formula & functional & remark & activation energy (E$_a$) relative to the adsorbed reactant state [eV] \\
\hline
surface reaction RuF$_2$_ads → RuF_ads + F_ads on single-crystal Ru(0001) & rev-vdW-DF2 & this method missed its lab check & 0.16 \\
the reaction CHCC* → CH* + C2* on Mo(321) & optB88-vdW//rev-vdW-DF2 & the same calculation in rev-vdW-DF2 missed its lab check & 0.90 \\
the reaction CCN* → C2* + N* on Rh(211) & RPBE//rev-vdW-DF2 & - & 1.66 \\
the reaction CH3CH2CH2* → CH3CH2CH* + H* on Ir(111) & RPBE//rev-vdW-DF2 & - & 0.31 \\